Simulation summary

Compound  Symmetry  Case  Functional  Remark  Result
the aqueous cleavage of the Si-O bond of SiF3-OSn(OH)3 (a cluster model of a silicate of Sn) by water  -  3 further explicit waters, in pure water, associative path  r2SCAN-D4/SMD//B3LYP-D4  this method missed its lab check; the change with temperature is unreliable; the metal has fewer neighbors than in many solids, so may react far more easily than its film; the metal may hold too few waters; forms with a further bridge, which can be much lower, were left out  log10 of the Eyring rate per bond in s⁻¹ (80 °C, in pure water) 7.6; log10 of the Eyring rate per bond in s⁻¹ (160 °C, in pure water) 8.2
CuCl(110)  -  ligand transfer Cl* + BBr3 → Br* + BClBr2, which hands Br to a top Cu atom (originally bonded to 3 Cl), 1.60 nm² cell  r2SCAN+rVV10  the whole slab distorted, so it may not be the real surface  zero-point correction to the activation barrier (from the adsorbed state) 0.00 eV; zero-point correction to the transition-state energy (relative to the separated reactants) 0.01 eV; zero-point correction to the adsorption energy before reaction 0.01 eV
gas-phase dissociation Hf(NMe2)3(O2CH) → Hf(NMe2)2(O2CH) + NMe2  -  -  B2GP-PLYP-D3(BJ)//ωB97X-D3(BJ)  not checked against measurements  bond dissociation energy at 0 K 4.29 eV
Si(100)-(2×1), with one H on each dimer atom  -  etch step F2(g) → 2 F (together on a further Si), with the surface's Si-Si and Si-H parted, and Si-H formed (the first reaction of F2 near the Si-Si dimer bond of (*Si)2(*SiH)SiF), 1.18 nm² cell  HSE06-D3(BJ)//r2SCAN+rVV10  not checked against measurements  adsorption energy before reaction (negative if bound) -0.05 eV
HfO2  Pca21  Ta on Hf's site next to interstitial H, charge -1, C1 symmetry  HSE06 at r2SCAN's lattice  -  bond length H-Ta (at the defect) 1.812 Å
amorphous HfF4  -  ligand transfer F* + SiCl(CH3)3 → Cl* + SiF(CH3)3, which hands Cl to a top Hf atom (originally bonded to 6 F), 1.39 nm² cell  r2SCAN+rVV10  one site of one small amorphous model  Bader charge of the reacting F atom at the transition state -0.78 e; Bader charge of the reacting Hf atom at the transition state 2.85 e; Bader charge of the reacting Si atom at the transition state 2.90 e; Bader charge of the reacting Cl atom at the transition state -0.65 e
third transition state in the aqueous cleavage of the Ti-O bond of Ti(OH)3-OSi(OH)3 (a cluster model of a silicate of Ti) by H3PO4  -  3 further explicit waters, etchant at 1 mol/L, a path on which the metal first binds the new group; at this point: H transfer  ωB97M-V/SMD//B3LYP-D4  -  Ti-O Wiberg bond order (bond to the leaving group) 0.49; intrinsic atomic orbital charge on the central Ti 1.48 e; intrinsic atomic orbital charge on the leaving O -0.89 e
rock-salt PbSe  Fm-3m  Mo_Pb center  r2SCAN+rVV10  the spin is unsure  unpaired electrons (charge +2) 2; unpaired electrons (charge +1) 3; local moment on the Mo atom (charge +2, in its PAW sphere) 2.08 μB; local moment on the Mo atom (charge +1, in its PAW sphere) 2.55 μB
HfZrO4  Pc  C_O-La_Hf, polar orthorhombic phase, Hf and Zr in alternate (001) planes, charge -1, on the O site with 2 Hf at 2.12 to 2.24 Å and 2 Zr at 2.15 to 2.26 Å, atom: O with 1 Zr at 2.02 Å, 1 Hf at 2.05 Å and 1 La at 2.29 Å, 2.3 Å from the defect  HSE06 ΔSCF on r2SCAN geometries  such values missed their lab check  core-level O 1s binding-energy shift (relative to the same site in the perfect crystal) -0.48 eV; core-level O 1s binding-energy shift (relative to the mean over O's sites in the perfect crystal) -0.72 eV
bare, unpassivated (110) GaAs  -  C atom (in C2H5; bonded to 3 H and C) of reacted GaEt3 (split into C4H10Ga (on As) and C2H5 (on Ga)), adsorbed at an areal density of 0.74/nm²  r2SCAN ΔSCF on r2SCAN+rVV10 geometries  its lab check passed, but had no case like this; other products may be lower  core-level C 1s binding energy (from the vacuum level of the adsorbate-free surface, calibrated to one measured line) 289.29 eV
the gas-phase dissociative ionization e⁻ + PtCp2 → PtCp + Cp⁺ + 2 e⁻  -  -  ωB97M-V//ωB97X-D3(BJ)  not checked against measurements  thermochemical threshold energy at 0 K 11.81 eV
vacancy on the Ga site near the interface of Al2O3 and GaN (0001)  -  interface 1 (Al2O3 on Ga-polar GaN(0001)), 3.4 Å into the GaN  HISS  one site in one model; a metastable level in HSE06; the same calculation in HSE06 missed its lab check  transition level above valence band of GaN (0/-1) 2.03 eV; transition level above valence band of GaN (-1/-2) 2.28 eV; transition level above valence band of GaN (-2/-3) 2.06 eV
CH4 adsorbed on the Al/Cu-terminated (101) surface of θ-CuAl2  -  -  detailed balance with unit sticking on r2SCAN+rVV10//rev-vdW-DF2  the same calculation in rev-vdW-DF2 missed its lab check on binding energies  log10 of the desorption rate constant in s⁻¹ (200 °C) 11.3; log10 of the desorption rate constant in s⁻¹ (300 °C) 11.3; log10 of the desorption rate constant in s⁻¹ (400 °C) 11.3
the gas-phase dissociation V(NCO)4 → V(NCO)3 + NCO  -  -  r2SCAN-D4//ωB97X-D3(BJ)  not checked against measurements; a structure keeps a stray imaginary mode  bond dissociation energy at 0 K 3.64 eV
bixbyite In2O3  -  N_O-Zn_In, +2 charge state, total spin 1, In site with 6 bonds to O averaging 2.19 Å, approximate point group C1  DD-PBE0 on HSE06 geometries  such values missed their lab check; not corrected for spin contamination  zero-field splitting D (spin-spin part only) 34330 MHz; size of the zero-field splitting E (spin-spin part only) 364 MHz
NH/Ni2Al3(10-11) adlayer system with Al termination  -  surface cell area 1.21 nm²  optB88-vdW//rev-vdW-DF2  not checked against measurements; the surface itself rearranges; lies above a mixture of thinner and denser layers in rev-vdW-DF2  mean formation energy per adsorbate (11.6 per nm², against NH3(g) and H2(g)) -1.02 eV